WMoNi6 [P-6m2] by PBEsol → heat of formation -0.06 eV/atom
CsGaF4 [I-4m2] by revPBE → heat of formation -2.58 eV/atom
TaSi2C2Sn [P3m1] by rVV10 → heat of formation 0.23 eV/atom
FeNiB2 [P2/c] by MACE-MPA-0 (machine-learned potential) → heat of formation -0.28 eV/atom